DFT results

Calculations on NiSbO2 (R-3m) with r2SCAN+U yield a DOS at E_F of 0.20 per eV per atom.
With r2SCAN, we obtain for La3Ni2 (R-3c) a DOS at E_F of 0.69 per eV per atom.
Calculations on RbAmN3H6 (#15) with r2SCAN yield a DOS at E_F of 0.090 per eV per atom.
With r2SCAN, we obtain for InBa3Te2O9 (#164) a DOS at E_F of 0.19 per eV per atom.
Calculations on RhLaTe (#194) with r2SCAN yield a DOS at E_F of 0.27 per eV per atom.
Calculations on CaTiPt2Al (I-4m2) with r2SCAN yield a DOS at E_F of 0.81 per eV per atom.
With r2SCAN, we obtain for Al3ZnIr2Ca2 (#8) a DOS at E_F of 0.47 per eV per atom.
With r2SCAN, we obtain for Ru3FeSc4 (#139) a DOS at E_F of 0.49 per eV per atom.
With r2SCAN, we obtain for AlPd2Ba (#194) a DOS at E_F of 0.46 per eV per atom.
Calculations on ordered W0.25Mo0.75B (#38) with r2SCAN yield a DOS at E_F of 0.42 per eV per atom.
Calculations on SnZrS2 (#194) with r2SCAN yield a DOS at E_F of 0.34 per eV per atom.
Calculations on Rb4LiPa3Te8 (R-3m) with r2SCAN+rVV10 yield a DOS at E_F of 0.45 per eV per atom.
With r2SCAN, we obtain for Zn3NbTi4 (#47) a DOS at E_F of 0.70 per eV per atom.
Calculations on PdPt3Cu2 (Fddd) with r2SCAN yield a DOS at E_F of 0.98 per eV per atom.
With r2SCAN, we obtain for Al4Ru5Sc (#123) a DOS at E_F of 0.88 per eV per atom.
Calculations on Co4Ni3Pt (Pmma) with r2SCAN yield a DOS at E_F of 0.63 per eV per atom.
Calculations on La2Mg4IrAu (Amm2) with r2SCAN yield a DOS at E_F of 0.52 per eV per atom.
Calculations on Bi4Pd3Ce3 (#220) with r2SCAN+rVV10 yield a DOS at E_F of 0.86 per eV per atom.
With r2SCAN, we obtain for InCu3Rb2F12 (#12) a DOS at E_F of 0.070 per eV per atom.
With r2SCAN, we obtain for Zn11CuLa (#12) a DOS at E_F of 0.24 per eV per atom.
Calculations on Ru5CrTa6 (#65) with r2SCAN yield a DOS at E_F of 0.87 per eV per atom.
With r2SCAN, we obtain for Cu3Pt4Mn2 (#12) a DOS at E_F of 0.34 per eV per atom.
Calculations on La2IrPdP2 (P-6m2) with r2SCAN yield a DOS at E_F of 0.35 per eV per atom.
With r2SCAN, we obtain for Rh4NiY5 (#123) a DOS at E_F of 0.49 per eV per atom.
Calculations on Ga3Ni2Ca (#191) with r2SCAN yield a DOS at E_F of 0.59 per eV per atom.
Calculations on ScZr2N2 (Immm) with r2SCAN yield a DOS at E_F of 0.57 per eV per atom.
With r2SCAN+rVV10, we obtain for BaTl2Sb (P4mm) a DOS at E_F of 0.25 per eV per atom.
With r2SCAN, we obtain for beta-CuCa (#62) a DOS at E_F of 0.48 per eV per atom.
Calculations on GaIrV (#189) with r2SCAN yield a DOS at E_F of 0.32 per eV per atom.
With r2SCAN, we obtain for InAuPt4 (#11) a DOS at E_F of 0.61 per eV per atom.
Calculations on ZnTi4Si7 (#119) with r2SCAN yield a DOS at E_F of 0.37 per eV per atom.
With r2SCAN, we obtain for Hf3ScMg2N6 (#12) a DOS at E_F of 0.11 per eV per atom.